a-SiO2 with F coverage of 4.1 nm⁻², Hf atom (bonded to 4 N, and to O of the surface) of intact adsorbed Hf(NEtMe)4, coverage 0.69 per nm² / PBEsol ΔSCF on r2SCAN+rVV10 geometries (remark: not checked against measurements; one small patch, and a learned potential made the glass; the surface is metastable, as it has a lower form; less sure for a transition metal in a compound) / Hf 4f7/2 core-level shift with respect to Hf bound to 4 N in gas-phase TEMAH: 1.04 eV